Simulation summary

Task: estimate the GGA-PBE result for TiSi [Cmmm, No. 65] (-1% biaxial strain in the (001) plane).
Answer: longest Ti–neighbour distance in the first coordination sphere 2.826 Å and perpendicular strain ε_⊥ along the (001) normal 0.813 %

Task: estimate the GGA-PBE result for PdTiSi2 [Pmn21, No. 31] (+1% uniaxial strain along [100]).
Answer: longest Ti–neighbour distance in the first coordination sphere 3.365 Å and average transverse strain -0.427 %

Task: estimate the GGA-PBEsol result for VTiNb2S8 [Cm, No. 8] (+1% biaxial strain in the (001) plane).
Answer: longest Ti–neighbour distance in the first coordination sphere 2.531 Å and perpendicular strain ε_⊥ along the (001) normal -0.611 %

Task: estimate the GGA-PBE result for TiZrBa2O6 [Amm2, No. 38] (-1% uniaxial strain along [100]).
Answer: longest Ti–neighbour distance in the first coordination sphere 1.958 Å and average transverse strain 0.339 %

Q: What does GGA-PBE give for VTiSi4 [F222, No. 22] (-2.4% biaxial strain in the (100) plane)?
A: The longest Ti–neighbour distance in the first coordination sphere is 2.693 Å and the perpendicular strain ε_⊥ along the (100) normal is 0.876 %.

Q: What does GGA-PBEsol give for NbHf2TiSi4 [Pmmm, No. 47]?
A: The longest Ti–neighbour distance in the first coordination sphere is 2.579 Å.

Task: estimate the r2SCAN meta-GGA result for Ti2WHfO8 [Imm2, No. 44] (-0.8% uniaxial strain along [010]).
Answer: longest Ti–neighbour distance in the first coordination sphere 2.009 Å and average transverse strain 0.161 %

Q: What does r2SCAN meta-GGA give for Sr3ZrHfTiO9 [Amm2]?
A: The longest Ti–neighbour distance in the first coordination sphere is 2.032 Å.

Task: estimate the GGA-PBE result for TiNaSi2O6 [C2/c, No. 15] (-0.75% uniaxial strain along [100]).
Answer: longest Ti–neighbour distance in the first coordination sphere 2.128 Å and average transverse strain 0.184 %

Q: What does r2SCAN meta-GGA give for TiZrHf2O8 [C222, No. 21] (-0.8% uniaxial strain along [001])?
A: The longest Ti–neighbour distance in the first coordination sphere is 2.043 Å and the average transverse strain is 0.337 %.

Task: estimate the GGA-PBE result for HfZr2TiN4 [Pmm2] (+2% uniaxial strain along [100]).
Answer: longest Ti–neighbour distance in the first coordination sphere 2.241 Å and average transverse strain -0.409 %

Task: estimate the GGA-PBE result for Co2VTi [Pmm2, No. 25] (+1.2% biaxial strain in the (001) plane).
Answer: longest Ti–neighbour distance in the first coordination sphere 3.182 Å and perpendicular strain ε_⊥ along the (001) normal -1.339 %

Q: What does r2SCAN meta-GGA give for Ti3NbSi2Ge2 [Pmmm, No. 47]?
A: The longest Ti–neighbour distance in the first coordination sphere is 2.979 Å.

Q: What does GGA-PBE give for Ti3TaSi4 [Pmmm, No. 47] (+0.5% biaxial strain in the (100) plane)?
A: The longest Ti–neighbour distance in the first coordination sphere is 2.940 Å and the perpendicular strain ε_⊥ along the (100) normal is -0.454 %.

Q: What does GGA-PBE give for TiSnPb2O6 [Pmm2, No. 25] (+0.8% biaxial strain in the (001) plane)?
A: The longest Ti–neighbour distance in the first coordination sphere is 1.733 Å and the perpendicular strain ε_⊥ along the (001) normal is -1.772 %.

Q: What does GGA-PBE give for WTi3Si8 [Amm2, No. 38] (-1% uniaxial strain along [100])?
A: The longest Ti–neighbour distance in the first coordination sphere is 2.832 Å and the average transverse strain is 0.338 %.

Q: What does GGA-PBEsol give for Ti2ZrBa3O9 [Pmm2, No. 25] (-1.6% uniaxial strain along [010])?
A: The longest Ti–neighbour distance in the first coordination sphere is 2.040 Å and the average transverse strain is 0.519 %.

Task: estimate the GGA-PBEsol result for NbTiSi4 [Amm2, No. 38] (-3% uniaxial strain along [001]).
Answer: longest Ti–neighbour distance in the first coordination sphere 2.725 Å and average transverse strain 0.675 %

Task: estimate the GGA-PBEsol result for TiB [Pnma, No. 62] (+2% biaxial strain in the (001) plane).
Answer: longest Ti–neighbour distance in the first coordination sphere 2.512 Å and perpendicular strain ε_⊥ along the (001) normal -0.762 %

Task: estimate the r2SCAN meta-GGA result for Ti2GeSi3 [P2/c, No. 13] (+3% biaxial strain in the (001) plane).
Answer: longest Ti–neighbour distance in the first coordination sphere 3.282 Å and perpendicular strain ε_⊥ along the (001) normal -1.073 %

Task: estimate the GGA-PBEsol result for SrPbTi2O6 [I4mm] (-1.5% uniaxial strain along [001]) (remark: doubtful).
Answer: longest Ti–neighbour distance in the first coordination sphere 2.097 Å

Q: What does PBE+D3(BJ) give for Mo2TiWTe8 [Pm, No. 6] (+1.5% biaxial strain in the (010) plane)?
A: The longest Ti–neighbour distance in the first coordination sphere is 2.960 Å and the perpendicular strain ε_⊥ along the (010) normal is -1.070 %.

Q: What does r2SCAN+D3(BJ) give for Pt3TiSe8 [C2/m, No. 12] (+2.4% biaxial strain in the (100) plane)?
A: The longest Ti–neighbour distance in the first coordination sphere is 2.597 Å and the perpendicular strain ε_⊥ along the (100) normal is -4.227 %.

Q: What does GGA-PBE give for Ti2TaNbSi2Ge2 [Pmm2]?
A: The longest Ti–neighbour distance in the first coordination sphere is 3.070 Å.